Calculated properties

With PBEsol, we obtain for MgZn2Cd3O6 (space group Cm) a mean distance from Zn to its 4 nearest neighbours of 1.988 Å and a mean distance from Cd to its 4 nearest neighbours of 2.200 Å.